Calculated properties

r2SCAN meta-GGA run on RaZnO2 (P3121, No. 152) finished: energy spacing of the two uppermost valence bands = 0.00 eV
r2SCAN meta-GGA run on Ca2Ni7GaP3 (I-4m2, No. 119) finished: density of states at the Fermi level = 0.47 per eV per atom
r2SCAN meta-GGA run on Sr2Rh2Al (Immm, No. 71) finished: Im ε_inter at ħω = 3 eV = 10, Im ε_inter at ħω = 5 eV = 4.1
r²SCAN shifted to the HSE06 gap run on K2Mg[B6O7(OH)6]2·4H2O (P-1, No. 2) finished: index of refraction at 38° to the a-axis for a wavelength of 589 nm = 1.47, n at 589 nm along the indicatrix axis 34° from the crystallographic c axis = 1.52, index of refraction at 42° to the b-axis for a wavelength of 589 nm = 1.53
r2SCAN meta-GGA run on SrAu2Al3 (C2/m, No. 12) finished: mean atomic volume = 20.3 Å3/atom
HSE06 hybrid DFT run on KAuThSe3 (Cmcm, No. 63) finished: calculated minimum vertical gap between the valence and conduction bands = 2.42 eV, calculated band gap with SOC = 2.34 eV, calculated smallest direct gap including spin–orbit coupling (SOC) = 2.34 eV
r²SCAN+rVV10 run on Cs2RbAg2Br7 (I4/mmm) finished: spectral width of the hyperbolic regime = 0.44 eV, average interband ε₂ between 800 and 2500 nm = 5.5
r2SCAN meta-GGA run on Zr2NbCu (P4/mmm) finished: free-carrier plasma energy without interband screening = 5.23 eV, minimum unscreened plasma energy over polarizations = 4.49 eV, lowest-energy plasmon = 11.09 eV, −ε1/ε2 at 633 nm = 0.31, solar energy absorption of an opaque layer = 35 %, light transmittance τv of a 10 nm layer = 25 %
r2SCAN meta-GGA run on La2Y5Sc2 (P-1, No. 2) finished: 3d orbital population per Sc atom (occupied states) = 1.6, normalized first moment of the occupied Sc 3d projected density of states about EF = -0.77 eV
r2SCAN meta-GGA run on La2Ni2Cu3 (C2/m, No. 12) finished: nearest-neighbour Ni–Cu distance = 2.45 Å, nearest-neighbour La–Ni distance = 2.74 Å
r²SCAN+rVV10 run on vanadium diselenide (VSe2) (Cmce, No. 64) finished: conduction-band effective mass along b = 0.82 mₑ, me* along a = 0.91 mₑ
r²SCAN+rVV10 run on Ag2I2Cl5 (C2/m, No. 12) finished: free-carrier plasma energy without interband screening = 1.68 eV, minimum unscreened plasma energy over polarizations = 0.17 eV, lowest-energy plasmon = 1.68 eV, interband threshold energy Eib = 0.78 eV, width of the transparent window on the high-energy side of the plasmon = 3.16 eV, solar energy absorption of an opaque layer = 74 %